With PET-OMat-S (machine-learned potential), we obtain for a neutral vacant La site in trigonal Al2LaC2 (P-3m1) (30-atom cell, chemical potentials of the pure elements) a defect formation energy of 2.55 eV.
Calculations on a neutral S vacancy (site 2 of 4) in Pb6S4SeTe (Cm) (36-atom cell, from the pure elements) with vdW-DF (remark: doubtful: it includes the strain energy of another functional's geometry) yield a defect formation energy of 2.09 eV.
Calculations on a neutral vacant Au site in trigonal BiCuAuIn (P3m1) (36-atom cell, chemical potentials of the pure elements) with PET-OMat-S (machine-learned potential) yield a defect formation energy of 0.85 eV.
With DFT (PBEsol), we obtain for a neutral H self-interstitial in orthorhombic K2HN3C3O3 (Cmcm) (24-atom cell, chemical potentials of the pure elements) a defect formation energy of 1.77 eV.